Computed values

Q: What does HSE06 on r2SCAN geometries give for an O atom (bonded to 2 In and 1 Zn; 3.71 Å from the defect) at an O vacancy (charge 0; the missing O was bonded to 1 Ga and 2 Zn; nearest metals Ga at 1.4 Å, Zn at 1.6 Å, Zn at 2.4 Å, Zn at 3.2 Å and In at 3.5 Å) in amorphous InGaZnO4 of low density (5.24 g/cm³) (remark: such values missed their lab check; a learned potential made the glass)?
A: The oxygen-17 quadrupolar coupling C_Q is 5.13 MHz.

Q: What does HSE06 on r2SCAN geometries give for an O atom (bonded to 2 In and 1 Ga at 1.87 to 2.22 Å) in amorphous 4:2:3 indium-gallium-zinc oxide (defect-free, quenched sample 1) (remark: such values missed their lab check; a learned potential made the glass)?
A: The oxygen-17 quadrupolar coupling C_Q is 2.19 MHz.

Q: What does HSE06 on r2SCAN geometries give for an O atom (bonded to 1 Ga and 3 Zn; 3.57 Å from the defect) at an O vacancy (charge 0; the missing O was bonded to 4 Zn; nearest metals Zn at 1.4 Å, Zn at 1.9 Å, Zn at 1.9 Å, Ga at 3.3 Å and Zn at 3.5 Å) in amorphous ternary oxide containing gallium and zinc in a mole ratio of 1 to 5 (remark: such values missed their lab check; a learned potential made the glass)?
A: The oxygen-17 quadrupolar coupling C_Q is -2.51 MHz.

Task: estimate the r2SCAN meta-GGA result for an O atom (bonded to 3 In and 1 Zn; 2.53 Å from the defect) at an O vacancy (charge 0; the missing O was bonded to 1 In, 1 Ga and 1 Zn; nearest metals Zn at 1.5 Å, Ga at 1.7 Å, In at 2.7 Å, Zn at 3.2 Å and Zn at 3.4 Å) in amorphous 5:1:6 indium-gallium-zinc oxide (remark: such values missed their lab check; a learned potential made the glass; it may ionize in a larger cell).
Answer: oxygen-17 quadrupolar coupling C_Q 1.58 MHz and EFG asymmetry parameter η 0.89

Task: estimate the HSE06 on r2SCAN geometries result for an O atom (bonded to 1 In, 1 Ga and 1 Zn; 2.84 Å from the defect) at an O vacancy (charge +2; the missing O was bonded to 1 In, 1 Ga and 2 Zn; nearest metals In at 2.3 Å, Zn at 2.4 Å, Zn at 2.5 Å, Ga at 3.1 Å and Zn at 3.2 Å) in amorphous 4:1:1 indium-gallium-zinc oxide (remark: such values missed their lab check; a learned potential made the glass; includes a lasting rearrangement of the glass).
Answer: oxygen-17 quadrupolar coupling C_Q 4.30 MHz

Task: estimate the LAK on r2SCAN geometries result for an O atom (bonded to 2 Ga and 1 Zn; 3.32 Å from the defect) at an O vacancy (charge +2; the missing O was bonded to 1 Ga and 2 Zn; nearest metals Zn at 2.4 Å, Zn at 2.6 Å, Ga at 2.8 Å, Ga at 3.4 Å and Ga at 3.4 Å) in amorphous 1:3:2 indium-gallium-zinc oxide (remark: such values missed their lab check; a learned potential made the glass).
Answer: oxygen-17 quadrupolar coupling C_Q 4.73 MHz

Task: estimate the HSE06 on r2SCAN geometries result for an O atom (bonded to 3 In and 1 Ga; 3.35 Å from the defect) at an O vacancy holding two H (charge +2; as one H on metal and a hydroxyl; the missing O was bonded to 3 In and 1 Zn; nearest metals In at 1.9 Å, In at 2.3 Å, Zn at 2.6 Å, In at 2.8 Å and In at 3.4 Å) in amorphous 10:1:1 indium-gallium-zinc oxide (remark: such values missed their lab check; a learned potential made the glass).
Answer: oxygen-17 quadrupolar coupling C_Q 2.21 MHz

Task: estimate the HSE06 on r2SCAN geometries result for an O atom (bonded to 3 In at 2.07 to 2.10 Å) in amorphous 5:1:3 indium-gallium-zinc oxide (defect-free, quenched sample 2) (remark: such values missed their lab check; a learned potential made the glass).
Answer: oxygen-17 quadrupolar coupling C_Q 3.82 MHz

Q: What does HSE06 on r2SCAN geometries give for an O atom (bonded to 2 In and 2 Zn; 3.09 Å from the defect) at an O vacancy holding one H (charge +1; as H on metal; the missing O was bonded to 2 In and 2 Zn; nearest metals In at 2.1 Å, Zn at 2.2 Å, Zn at 2.6 Å, In at 2.6 Å and Zn at 3.3 Å) in amorphous In-Zn oxide (In:Zn = 2:1) (remark: such values missed their lab check; a learned potential made the glass)?
A: The oxygen-17 quadrupolar coupling C_Q is -2.14 MHz.

Task: estimate the HSE06 on r2SCAN geometries result for an O atom (bonded to 1 Ga and 3 Zn; 3.11 Å from the defect) at interstitial H (charge -1; as H on metal; nearest metals Zn at 1.6 Å, Zn at 1.7 Å, Ga at 2.3 Å, Zn at 2.9 Å and Zn at 3.0 Å) in amorphous 1:3:6 indium-gallium-zinc oxide (remark: such values missed their lab check; a learned potential made the glass; usually not the lowest form at this charge).
Answer: oxygen-17 quadrupolar coupling C_Q 1.45 MHz

Task: estimate the r2SCAN with semicore states result for an O atom (bonded to 1 In, 2 Ga and 1 Zn at 1.90 to 2.19 Å) in amorphous 2:2:1 indium-gallium-zinc oxide (defect-free, quenched sample 2) (remark: such values missed their lab check; a learned potential made the glass).
Answer: oxygen-17 quadrupolar coupling C_Q -3.59 MHz

Task: estimate the HSE06 on r2SCAN geometries result for an O atom (bonded to 4 In; 3.60 Å from the defect) at interstitial H (charge +1; as a hydroxyl; nearest metals Zn at 2.5 Å, In at 2.7 Å, In at 2.8 Å, In at 3.2 Å and In at 3.2 Å) in amorphous 2:1:1 indium-gallium-zinc oxide (remark: such values missed their lab check; a learned potential made the glass).
Answer: oxygen-17 quadrupolar coupling C_Q -2.33 MHz

Task: estimate the HSE06 on r2SCAN geometries result for an O atom (bonded to 2 In and 1 Ga; 2.69 Å from the defect) at interstitial H (charge -1; as H on metal; nearest metals Ga at 1.5 Å, In at 1.9 Å, In at 3.1 Å, Ga at 3.2 Å and Ga at 3.2 Å) in amorphous ternary oxide containing indium and gallium in a mole ratio of 1 to 1 (remark: such values missed their lab check; a learned potential made the glass; usually not the lowest form at this charge).
Answer: oxygen-17 quadrupolar coupling C_Q 5.62 MHz

Task: estimate the r2SCAN meta-GGA result for an O atom (bonded to 2 Ga and 1 Zn; 3.05 Å from the defect) at an O vacancy (charge +2; the missing O was bonded to 1 Ga and 3 Zn; nearest metals Zn at 2.0 Å, Zn at 2.3 Å, Zn at 2.5 Å, Ga at 3.2 Å and Ga at 3.2 Å) in amorphous ternary oxide containing gallium and zinc in a mole ratio of 1 to 1 (remark: such values missed their lab check; a learned potential made the glass; includes a lasting rearrangement of the glass).
Answer: oxygen-17 quadrupolar coupling C_Q 5.15 MHz and EFG asymmetry parameter η 0.46

Task: estimate the LAK on r2SCAN geometries result for an O atom (bonded to 2 In and 1 Ga at 1.90 to 2.17 Å) in amorphous ternary oxide containing indium and gallium in a mole ratio of 3 to 1 (defect-free, quenched sample 4) (remark: such values missed their lab check; a learned potential made the glass).
Answer: oxygen-17 quadrupolar coupling C_Q 5.79 MHz

Q: What does HSE06 on r2SCAN geometries give for an O atom (bonded to 2 In and 1 Zn; to 3 In and 1 Zn without the defect; 3.16 Å from the defect) at interstitial H (charge -1; as a hydroxyl; nearest metals Zn at 2.5 Å, Ga at 2.6 Å, Zn at 2.6 Å, Zn at 2.6 Å and In at 2.7 Å) in amorphous 3:1:2 indium-gallium-zinc oxide (remark: such values missed their lab check; a learned potential made the glass; it may ionize in a larger cell; metals trap two of the electrons, and in HSE06 such forms are almost never as stable as charge +1; includes a lasting rearrangement of the glass)?
A: The oxygen-17 quadrupolar coupling C_Q is 6.03 MHz.

Task: estimate the r2SCAN with semicore states result for an O atom (bonded to 2 Ga and 1 Zn at 1.81 to 1.99 Å) (the 2nd highest in coupling of 3 such) in amorphous ternary oxide containing gallium and zinc in a mole ratio of 2 to 1 (defect-free, quenched sample 1) (remark: such values missed their lab check; a learned potential made the glass).
Answer: oxygen-17 quadrupolar coupling C_Q 5.46 MHz

Task: estimate the r2SCAN meta-GGA result for an O atom (bonded to 3 Ga; 3.16 Å from the defect) at an O vacancy holding two H (charge 0; as two H on metals; the missing O was bonded to 1 In and 2 Ga; nearest metals Ga at 2.1 Å, Ga at 2.4 Å, In at 2.5 Å, Ga at 2.9 Å and Ga at 3.3 Å) in amorphous 1:4:1 indium-gallium-zinc oxide (remark: such values missed their lab check; a learned potential made the glass).
Answer: oxygen-17 quadrupolar coupling C_Q 4.87 MHz and EFG asymmetry parameter η 0.58

Q: What does r2SCAN meta-GGA give for an O atom (bonded to 3 Ga; 3.84 Å from the defect) at interstitial H (charge -1; as a hydroxyl; nearest metals Ga at 2.4 Å, Ga at 2.7 Å, Ga at 3.6 Å, Ga at 3.7 Å and Ga at 3.7 Å) in amorphous-phase Ga$_{2}$O$_{3}$ (remark: such values missed their lab check; a learned potential made the glass; metals trap two of the electrons, and in HSE06 such forms are almost never as stable as charge +1)?
A: The oxygen-17 quadrupolar coupling C_Q is 5.32 MHz and the EFG asymmetry parameter η is 0.65.